First-principles data

[r2SCAN+U] Fe11Ti4O20 (No. 15): density = 4.80 g/cm^3, energy relative to competing phases = 20 meV per atom
[r2SCAN] Ti4In3B2 (No. 12): formation enthalpy = -0.52 eV atom⁻¹
[HSE06] LuIrO4 (Pnnm): theoretical direct band gap = 2.04 eV, density = 9.15 g/cm^3
[r2SCAN] Pt4Ge5 (No. 31): formation enthalpy = -0.40 eV atom⁻¹